We ran vdW-DF2 on MgCp2 adsorbed on bare Mo(110) (coverage 0.89 per nm², intact) (remark: partly dissociated, with a bond stretched by over 18%) and found that its shortest bond from adsorbate Mg to surface Mo is 2.90 Å.